When a single I dopant replacing a host atom 5.4 Å under the Cu(100) surface is calculated with rev-vdW-DF2 (remark: this method missed its lab check on pure metals), the substitution energy (I taken from gaseous HI minus ½ H2, Cu returned to solid Cu) is 2.22 eV. When Ta in place of one Rh atom 4.0 Å below the Rh(110) surface is calculated with BEEF-vdW on rescaled rev-vdW-DF2 geometries (remark: the same calculation in rev-vdW-DF2 missed its lab check on pure metals), the substitution energy (Ta taken from solid Ta, Rh returned to solid Rh) is -2.22 eV and the segregation energy (from the like site 5.2 Å deep, negative if this site is favored) is -0.10 eV.